When the removal of one surface atom as SiCl2(g) on Si(100) 2×1 with both atoms of every dimer bearing one H, and Cl in place of 6.8 H per nm² (1.18 nm² slab cell) is calculated with rev-vdW-DF2//r2SCAN+rVV10 (remark: not checked against measurements; an upper bound), the energy required for removal at the least strongly held site found, any ligands being taken from the surface is 4.84 eV.